crystal  space group  theory  result  expt.
ordered Cs0.5Na0.5H  Cmcm, orthorhombic  r2SCAN meta-GGA  E_f -0.25 eV atom⁻¹  -
TcO(SO4)·H2O  P-1, triclinic  r2SCAN meta-GGA  volume 11.5 A^3/atom  -
Mn2TlSbTe  I4mm  r2SCAN meta-GGA  decomposition energy (negative if stable) -17 meV per atom  -
BiCsF6Pb  P-1, triclinic  r2SCAN meta-GGA  calculated band gap Eg 4.93 eV  -
CoH6K2Li  P-3m1, trigonal  DFT (PBE)  calculated band gap Eg 1.95 eV  -
Cl4HgN2Ti2  Pc, monoclinic  HSE06 hybrid DFT  calculated band gap Eg 1.58 eV  -
Be(BF4)2 (beryllium tetrafluoroborate)  Cc, monoclinic  r2SCAN meta-GGA  E_f -3.11 eV atom⁻¹  -
LaSb2 (lanthanum diantimonide)  Cmce, orthorhombic  r2SCAN meta-GGA  G-modulus 27 GPa; elastic modulus (E) 69 GPa  -
ZnTe (zinc telluride)  Pa-3, cubic  DFT (PBE)  E_f -0.35 eV atom⁻¹  ZnTe (zincblende (B3), F-43m): formation enthalpy -120 kJ/mol (298 K)
Co2CsF7  P4/mmm, tetragonal  r2SCAN+U fit to orders, Monte Carlo  Néel temperature from energy mapping 393 K  -
CoO2 (cobalt dioxide)  Pbcn, orthorhombic  r2SCAN meta-GGA  density ρ 6.01 g/cm3; decomposition energy (negative if stable) 19 meV per atom; cohesive energy (E_coh) 4.57 eV atom⁻¹; N(EF) 0.18 per eV per atom  -
Cl4HN  P-1, triclinic  r2SCAN+D4  volume 20.4 A^3/atom  -